Simulation summary

compound, symmetry, system, theory, remark, isotropic ⁸⁹Y hyperfine coupling a [MHz], axial ⁸⁹Y hyperfine coupling b (A∥ = a + 2b) [MHz]
bixbyite Y2O3, -, "germanium dopant on an yttrium site paired with a nitrogen dopant on an oxygen site, charge +3, spin 1/2, on the Y site with 6 O at a mean 2.28 Å, about C1 symmetry, nucleus: Y with 5 O at 2.16 to 2.28 Å, 3.27 Å from the atom with the most spin", PBEsol on HSE06 geometries, the isotropic part lacks core polarization, -0.82, -0.37
monoclinic ZrO2, P21/c, "F on O's site next to Y on Zr's site, charge +1, spin 1/2, on the O site with 3 Zr at a mean 2.09 Å, about C1 symmetry, nucleus: Y with 6 O at 2.17 to 2.40 Å and 1 F at 2.23 Å, part of the defect, 2.4 Å from the atom with the most spin", PBEsol on HSE06 geometries, the isotropic part lacks core polarization, 1.54, -0.36